Computed values

Crystal & Case & Method & Remark & Result \\
\hline
NH$_3$ on dehydrated amorphous SiO$_2$ with strained, exposed Si and 1.4 free OH/nm² & associative (non-dissociative) adsorption at 0.69 nm⁻² & RPA+rSE@PBEsol//r²SCAN+rVV10 & the same calculation in CCSD(T)-corrected RPA+rSE missed its lab check; one small patch, and a learned potential made the glass; the surface is metastable, as it has a lower form & adsorption energy (negative if bound) -1.55 eV \\
CH$_3$N(CH)N* dissociation into CH$_3$NN* and CH* on Pt(111) & - & harmonic transition-state theory on RPBE//rev-vdW-DF2 & - & 200 °C forward rate constant, log10(k/s⁻¹) 6.9; 300 °C forward rate constant, log10(k/s⁻¹) 8.1; 400 °C forward rate constant, log10(k/s⁻¹) 9.0; lg(k$_{rev}$/s⁻¹) at 300 °C, site-normalised, unit coverages 1.0 \\
amorphous In-Ga-O with In:Ga = 1:5 & O atom (bonded to 3 Ga at 1.83 to 2.14 Å), sample 2, generated by quenching, no defect introduced & LAK on r²SCAN geometries & such values missed their lab check; a learned potential made the glass & ¹⁷O C_Q 4.55 MHz \\
the gas-phase dissociative ionization e⁻ + Rh(EtCp)(C2H4) → Rh(EtCp) + C2H4⁺ + 2 e⁻ & - & PBE0-D3(BJ)//ωB97X-D3(BJ) & not checked against measurements & thermochemical threshold at 0 K 12.16 eV \\